compound	case	method	remark	result
near-interface Si dangling bond with three O back-bonds at SiO<sub>2</sub>/Si(110)	4.3 Å into the amorphous SiO2 from interface 2, total charge 0, reaction: Si-H + HF → Si-F + H2	HSE06	one path at one site in one model; the reactants have a lower arrangement; not checked against measurements	E<sub>IS</sub> − [E(neutral passivated site) + E(HF, gas)] 0.20 eV
germanium dangling bond back-bonded to three germanium atoms near the interface of GeO<sub>2</sub> with Ge(001)	1.5 Å into the Ge from interface 2, total charge 0, reaction: Ge-H + HF → Ge-F + H2	r²SCAN	one path at one site in one model; the reactants have a lower arrangement; not checked against measurements	E<sub>IS</sub> − [E(neutral passivated site) + E(HF, gas)] -0.13 eV
threefold-coordinated Ge with a dangling bond, bonded to two Ge and one Si, near the interface of SiO<sub>2</sub> on strain-relaxed Si<sub>0.25</sub>Ge<sub>0.75</sub>(001)	0.5 Å into the Si0.25Ge0.75 from interface 2, total charge 0, reaction: Ge-H + HF → Ge-F + H2	HSE06	one path at one site in one model; not checked against measurements	E<sub>IS</sub> − [E(neutral passivated site) + E(HF, gas)] -0.01 eV; TS energy vs. isolated neutral passivated site + HF(g) 1.70 eV; ΔE<sub>rxn</sub> (separated reactants → separated products) -0.11 eV
C3≡Si• dangling bond near the SiO<sub>2</sub>/4H-SiC(11-20) interface	0.8 Å into the 4H-SiC from interface 1, total charge 0, reaction: Si-H + HF → Si-F + H2	HSE06	one path at one site in one model; an end point may not be fully relaxed; not checked against measurements	E<sub>IS</sub> − [E(neutral passivated site) + E(HF, gas)] -0.06 eV; TS energy vs. isolated neutral passivated site + HF(g) 2.00 eV; energy of the final state with respect to the neutral passivated site alone and a free HF molecule 0.55 eV; ΔE<sub>rxn</sub> (separated reactants → separated products) -0.99 eV